DFT results

crystal  symmetry  case  functional  remark  result
FePtPdNi  Pmmm, no. 47  uniaxial strain ε = +2% along [001]  PW91  -  density of states within about 0.2 eV of the Fermi level 0.849 states/eV per atom; mean Fermi velocity 3.025 10⁵ m/s; spin polarisation near the Fermi level -58.81 %; largest spin moment on one atom 3.227 μB
VNb₃N₄  R3̄m, no. 166  under an applied pressure of 10 GPa  DFT-PBE  -  density of states within about 0.2 eV of the Fermi level 0.560 states/eV per atom
CuSbF₄  Cmmm, no. 65  under an applied pressure of 12 GPa  revTPSS  doubtful  density of states within about 0.2 eV of the Fermi level 0.450 states/eV per atom
AgAl  R3̄m, no. 166  uniaxial strain ε = +1.6% along [0001]  PW91  -  density of states within about 0.2 eV of the Fermi level 0.333 states/eV per atom; mean Fermi velocity 10.22 10⁵ m/s